{"compound": "bare Mo(110) surface", "system": "surface Mo atom (bonded to 10 Mo, and to Cl of the adsorbate; level with the adsorbate-free surface's top heavy atom; one of 7 alike) beside reacted SiCl4 (split into ClSi (on Mo) and 3 × Cl (on Mo)), coverage 0.89 per nm²", "method": "r2SCAN on r2SCAN+rVV10 geometries", "remark": "other products may be lower", "net Bader charge of the molybdenum atom in the ground state [e]": 0.13, "Bader charge of Mo with the core hole (hole charge included) [e]": -0.29, "initial-state ΔBE(Mo 3d5/2) range across like atoms (max − min) [eV]": 0.11}
{"compound": "2H-MoS2", "space_group": "P63/mmc", "system": "complex formed by a fluorine-on-sulfur substitution and a nitrogen-on-sulfur substitution (F(S)–N(S)), 2H polytype, at the measured lattice, charge 0", "method": "r2SCAN meta-GGA", "mean Bader charge per atom for 3 Mo atoms lying 1.8 Å from the defect center [e]": 1.47, "mean Bader charge per atom for 6 S atoms lying 3.4 Å from the defect center [e]": -0.64, "mean Bader charge per atom for 6 S atoms lying 3.6 Å from the defect center [e]": -0.62}
{"compound": "Ta", "space_group": "Im-3m", "system": "Mo solute atom at an Ta lattice site, coherent TB on (112),, after sliding sideways from the ideal structure", "method": "r2SCAN meta-GGA", "Bader charge on Mo at the site closest to the fault plane [e]": -0.60, "nearest-neighbor distance of Mo on the site nearest the fault plane [Å]": 2.758, "molybdenum Bader net charge away from the fault (bulk-like site) [e]": -0.65, "Mo nearest-neighbour distance far from the fault plane [Å]": 2.804, "relaxation volume at a bulk-like site far from the fault plane [Å^3]": -2.7}
{"compound": "metal-insulator-metal stack (amorphous Al2O3, Mo(110) electrodes, O excess of 6.2 atoms/nm²)", "system": "Mo atom (bonded to 2 O at 2.06 to 2.21 Å and 8 Mo at 2.61 to 3.29 Å; in the electrode's outer plane) in a stack", "method": "r2SCAN meta-GGA", "remark": "one small model of the interface; the stack has a lower, rebuilt form", "ground-state net Bader charge on the molybdenum atom [e]": 0.48}
{"compound": "Mo atom dissolved interstitially in amorphous Ru80P20", "system": "relaxed from the largest voids, mean over sites", "method": "r2SCAN meta-GGA", "remark": "a learned potential made the glass", "QB(Mo) at the TS of the lowest-Ea hop [e]": 0.89, "Mo Bader volume in the transition state for the lowest-barrier migration hop [Å^3]": 13.1, "on-site magnetic moment of molybdenum at the saddle point of the lowest-activation-energy hop [μB]": 0.0, "closest-atom distance from Mo at the transition state of the lowest-barrier diffusion hop [Å]": 2.45}
{"compound": "α-cristobalite SiO2(101) surface with 4.9 single silanol groups per nm²", "system": "Mo atom (in C2H5Cl3Mo; bonded to C and 3 Cl, and to O of the surface) of the adsorbed product of the step O-MoCl4* + BEt3 → O-MoEtCl3* + BEt2Cl (earlier: MoCl5 binds at O-H and loses Cl as HCl), coverage 0.61 per nm²", "method": "r2SCAN on r2SCAN+rVV10 geometries", "remark": "the product may have lower forms", "net Bader charge of the molybdenum atom in the ground state [e]": 2.06, "Bader charge of Mo with the core hole (hole charge included) [e]": 1.75, "Mo local magnetic moment (spin part, ground state) [μB]": 0.86, "m_spin at the Mo site (core hole present) [μB]": 0.80, "screening electrons gained by the adsorbate with the core hole (Bader count, which overstates charge transfer)": 0.32}
{"compound": "bare Ru(0001) surface", "system": "Mo atom (in Cl2MoO; bonded to O and 2 Cl, and to 2 Ru of the surface) of the adsorbed product of the step MoO2Cl2 → MoOCl2* + O*, coverage 0.99 per nm²", "method": "r2SCAN on r2SCAN+rVV10 geometries", "remark": "the product may have lower forms", "net Bader charge of the molybdenum atom in the ground state [e]": 1.59, "Bader charge of Mo with the core hole (hole charge included) [e]": 1.16, "screening electrons gained by the adsorbate with the core hole (Bader count, which overstates charge transfer)": 1.24}
{"compound": "an extra Mo atom in amorphous SiO2 with one OH group to six Si", "system": "charge +2, mean over cells' lowest sites", "method": "r2SCAN meta-GGA", "remark": "the glass is a bond-switching model", "net atomic charge of Mo from Bader analysis [e]": 1.89, "total spin moment M_tot [μB]": 2.7}
{"compound": "hydroxylated (0001) surface of α-Al2O3 with a bridging OH density of 15.3 nm⁻²", "system": "Mo atom (in C10H24MoN3; bonded to 3 N, and to O of the surface) of the adsorbed product of the step O-H* + Mo(NtBu)2(NMe2)2 → O-Mo(NtBu)2(NMe2)* + HNMe2, coverage 0.73 per nm²", "method": "r2SCAN on r2SCAN+rVV10 geometries", "remark": "the product may have lower forms", "net Bader charge of the molybdenum atom in the ground state [e]": 2.32, "Bader charge of Mo with the core hole (hole charge included) [e]": 1.99, "screening electrons gained by the adsorbate with the core hole (Bader count, which overstates charge transfer)": 0.30}